Calculated properties

r²SCAN+SOC run on CuIr2Ta (100) surface (I4/mmm, No. 139), 4.0 Å film finished: workfunction = 5.05 eV